Computed values

Formula & Space group & System & Method & Remark & Result \\
\hline
elementary step N2O* + * → N2* + O* on Ir(111) & - & - & harmonic transition-state theory on optB88-vdW//rev-vdW-DF2 & the same calculation in rev-vdW-DF2 missed its lab check on barriers & log10 of the forward rate constant in s⁻¹ (200 °C) 13.0; log10 of the forward rate constant in s⁻¹ (300 °C) 13.0; log10 of the forward rate constant in s⁻¹ (400 °C) 13.1; log10 of the backward rate constant in s⁻¹ (300 °C, per site at unit coverages) -7.9; log10 of the reaction probability per collision from the gas (300 °C) 0.0 \\
Ni at the hcp Ru Σ7 (21-30)[0001] symmetric tilt GB & - & solute concentration at the boundary of 1 atom/0.61 nm² & r2SCAN & only its sign was checked against measurements; the host has moments that may be an artifact & Rice-Wang change in the work of separation per solute atom (negative if embrittling) (solute at its most stable site on either fracture surface) -0.29 eV; change in the work of separation per area (solute at its most stable site on either fracture surface) -0.08 J/m² \\
c-silicon & - & complex of Ga at a substitutional site and C at a substitutional site, ground-state structure at each charge state q & r2SCAN & - & lowest principal value of the elastic dipole (positive if it expands the crystal) (charge -1, Fermi level at the valence band top) -13.5 eV; middle principal value of the elastic dipole (positive if it expands the crystal) (charge -1, Fermi level at the valence band top) -13.5 eV; highest principal value of the elastic dipole (positive if it expands the crystal) (charge -1, Fermi level at the valence band top) -12.3 eV \\
the reaction SiF2I2* → SiFI2* + F* on Co/Si-terminated CoSi(100) & - & - & r2SCAN+rVV10//rev-vdW-DF2 & the same calculation in rev-vdW-DF2 missed its lab check; only an estimate, as no saddle converged; the slab's lower magnetic state isn't used & activation barrier from the adsorbed reactant 0.90 eV; energy of the transition state relative to the gas-phase reactant -0.50 eV \\
Se + Re system (two neutral atoms in free space) & - & spin-polarized (unrestricted), lowest state found & scalar-relativistic r2SCAN & - & net number of unpaired spins (0.8 Å apart) 1; net number of unpaired spins (0.9 Å apart) 1; net number of unpaired spins (1 Å apart) 1; net number of unpaired spins (1.1 Å apart) 1; net number of unpaired spins (1.2 Å apart) 1; net number of unpaired spins (1.3 Å apart) 1 \\
amorphous InGaZnO4 & - & O atom (bonded to 1 In, 1 Ga and 1 Zn; 3.94 Å from the defect) at an O vacancy holding two H (charge 0; as two H on metals; the missing O was bonded to 2 In and 1 Ga; nearest metals In at 2.0 Å, Ga at 2.0 Å, In at 2.9 Å, Ga at 3.6 Å and Ga at 3.9 Å) & HSE06 on r2SCAN geometries & such values missed their lab check; a learned potential made the glass; includes a lasting rearrangement of the glass & quadrupole coupling C_Q of ¹⁷O 4.88 MHz \\
the reaction star-C4* → CCC* + C* on Si-terminated CoSi2(111) & - & star-C4: three bare carbon atoms around a fourth & rev-vdW-DF2 & not checked against measurements; the surface itself rearranges & reaction energy (each species adsorbed separately) 0.20 eV \\
polar o-ZrO2 with 9.38% of the cations replaced by Ce & - & unstressed, one Zr29Ce3O64 SQS, +P to −P along the lowest unconstrained path located, 32 f.u. switched & r2SCAN+rVV10 & not checked against measurements & switching barrier 24.2 meV per formula unit \\
the gas-phase ligand exchange ZrCl4 + Al(CH3)3 → Zr(CH3)Cl3 + Al(CH3)2Cl & - & - & collision-limit rate theory on PW6B95-D3(BJ)//ωB97X-D3(BJ) & not checked against measurements; no saddle was found, and the real rate may be far lower; a second search found a slower path, over a saddle & log10 of an upper bound on the rate constant in cm³ molecule⁻¹ s⁻¹ (100 °C, high-pressure limit) -10.4; log10 of an upper bound on the rate constant in cm³ molecule⁻¹ s⁻¹ (200 °C, high-pressure limit) -10.0; log10 of an upper bound on the rate constant in cm³ molecule⁻¹ s⁻¹ (300 °C, high-pressure limit) -9.8; log10 of an upper bound on the rate constant in cm³ molecule⁻¹ s⁻¹ (400 °C, high-pressure limit) -9.6 \\
amorphous indium gallium zinc oxide with an atomic ratio of In:Ga:Zn = 1:4:1 & - & O atom (bonded to 2 Ga and 1 Zn; 2.64 Å from the defect) at interstitial H (charge +1; as a hydroxyl; nearest metals In at 2.4 Å, Ga at 2.5 Å, Ga at 2.6 Å, Ga at 2.8 Å and Ga at 3.0 Å) & HSE06 on r2SCAN geometries & such values missed their lab check; a learned potential made the glass & quadrupole coupling C_Q of ¹⁷O 5.33 MHz \\
Mg + Se system (two neutral atoms in free space) & - & lowest-energy state found, with respect to the isolated atoms & scalar-relativistic LDA & not checked against measurements & interaction energy (0.5 Å apart) 824.7 eV; interaction energy (0.6 Å apart) 480.4 eV; interaction energy (0.7 Å apart) 279.1 eV; interaction energy (0.8 Å apart) 165.6 eV; interaction energy (0.9 Å apart) 102.4 eV; interaction energy (1 Å apart) 65.91 eV \\
SiCl4 adsorbed on H-terminated 4H-SiC(0001), with one H on each top Si atom & - & non-dissociative adsorption, θ = 1.02 nm⁻² & RPA+rSE@PBEsol//r2SCAN+rVV10 & not checked against measurements & adsorption energy (negative if bound) -0.25 eV \\
SiH2I* → SiH2* + I* on the Mo/Si-terminated (110) surface of tetragonal MoSi2 & - & - & optB88-vdW//rev-vdW-DF2 & the same calculation in rev-vdW-DF2 missed its lab check & activation barrier from the adsorbed reactant 0.26 eV \\
a 4-atom Cu cluster on α-cristobalite SiO2(101) with 4.9 NH2 per nm² & - & unreacted with the surface & rev-vdW-DF2 & the same calculation in r2SCAN+rVV10 missed its lab check; may include a change of the surface itself; the surface is metastable, as it has a lower form; the flat form isn't level & energy of the heaped or upright form less the flat-lying form 0.02 eV \\
the gas-phase ligand exchange B(CH3)3 + AlCl3 → BCl(CH3)2 + Al(CH3)Cl2 & - & - & transition-state theory with Eckart tunneling on r2SCAN-D4//ωB97X-D3(BJ) & not checked against measurements & log10 of the rate constant in cm³ molecule⁻¹ s⁻¹ (100 °C, high-pressure limit) -17.9; log10 of the rate constant in cm³ molecule⁻¹ s⁻¹ (200 °C, high-pressure limit) -17.2; log10 of the rate constant in cm³ molecule⁻¹ s⁻¹ (300 °C, high-pressure limit) -16.6; log10 of the rate constant in cm³ molecule⁻¹ s⁻¹ (400 °C, high-pressure limit) -16.2 \\
splitting of cyclo[CH(SiI2)CHCHCHCH]* into cyclopentadienyl* and SiI2* on CsCl-type RuSi(110) with mixed Ru/Si termination & - & - & RPBE//rev-vdW-DF2 & not checked against measurements & reaction energy (each species adsorbed separately) 0.61 eV \\
Al(C2H5)2(acac) adsorbed on Al-terminated RuAl(100) & - & acac: acetylacetonate & r2SCAN+rVV10//rev-vdW-DF2 & the same calculation in rev-vdW-DF2 missed its lab check on binding energies & harmonic free energy of adsorption at 10 Pa (200 °C) -1.11 eV; harmonic free energy of adsorption at 10 Pa (300 °C) -0.77 eV; harmonic free energy of adsorption at 10 Pa (400 °C) -0.43 eV \\
reaction of Si(OH)3(OAs(OH)2) with H3PO4 in water to give Si(OH)3(OP(O)(OH)2) and As(OH)3 & - & in pure water, 1 M undissociated molecules, continuum solvation only & PBE0-D3(BJ)/SMD//B3LYP-D4 & checked against only a few measurements & Gibbs energy of reaction at 25 °C -0.9 kJ/mol \\
interstitial N at the Si-terminated NiSi2(111)/Si-terminated 3C-SiC(111) coincidence interface & - & 1 solute per 1.13 nm², 9:13 surface unit cell match, twist angle 13.9°, SiC strain 2.9% and 2.9% & r2SCAN & this method missed its lab check; an idealized interface, with no sites tried inside the SiC; the conductor would break within itself first & Rice-Wang change in the work of separation per solute atom (negative if embrittling) (solute on the NiSi2 fracture surface) 0.95 eV; change in the work of separation per area (solute on the NiSi2 fracture surface) 0.13 J/m² \\
a vacancy of O at the 180° domain wall on (010) in polar orthorhombic (Pca21) Hf0.5Zr0.5O2 & - & with the tetragonal pattern kept and the polar layers in register, cations ordered in planes that alternate along c, charge +2, defect at (0.25, 0.25, 0.25) of the non-polar parent's cell, 4-fold O site, one defect per 53 Å² of wall, wall moving with oxygen staying in its cation tetrahedron & LDA on r2SCAN+rVV10 geometries & not checked against measurements & barrier for the same area of wall without the defect 0.080 eV \\
gallium arsenide (GaAs) & F-43m & struck As lattice atom, 24.8 eV PKA bonded to 4 Ga, 144-atom supercell, 0 K, recoil along [-0.08 -1 -0.75], 33° from the direction to a bonded neighbor, impact parameter 0.6 Å relative to the As atom 4.0 Å ahead, single trajectory & r2SCAN molecular dynamics & - & potential energy over the perfect crystal's (at 59.69 fs) 12.45 eV; potential energy over the perfect crystal's (at 89.91 fs) 15.62 eV; potential energy over the perfect crystal's (at 136.77 fs) 18.80 eV; potential energy over the perfect crystal's (at 200.53 fs) 18.87 eV; potential energy over the perfect crystal's (at 301.92 fs) 16.72 eV; potential energy over the perfect crystal's (at 452.62 fs) 16.58 eV \\
clean Al(111) & - & O atom (bonded to 3 Al of the surface; one of 2 alike) of reacted O2 (split into 2 × O (on Al)), coverage = 0.91/nm2 & r2SCAN+rVV10 & other products may be lower & shortest bond length O-Al (to the surface) 1.82 Å; longest bond length O-Al (to the surface) 1.84 Å; height above the adsorbate-free surface's top heavy atom 0.8 Å \\
clean W(110) & - & C atom (bonded to H, C and S, and to W of the surface; one of 2 alike) of intact adsorbed thiophene, coverage = 0.88/nm2 & r2SCAN ΔSCF on r2SCAN+rVV10 geometries & its lab check passed, but had no case like this; at best metastable, as a reacted form is lower & core-level C 1s binding energy (from the Fermi level, calibrated to one measured line) 284.11 eV \\
monoclinic HfO2 & P21/c & F on O's site, charge 0, spin 1/2, on the O site with 3 Hf at a mean 2.08 Å, about C1 symmetry, nucleus: Hf with 7 O at 2.06 to 2.28 Å, 3.27 Å from the atom with the most spin & HSE06 & - & net spin on the atom (in its Voronoi cell) 0.084 electrons; net p spin on the atom (in its PAW sphere) 0.001 electrons; net d spin on the atom (in its PAW sphere) 0.068 electrons \\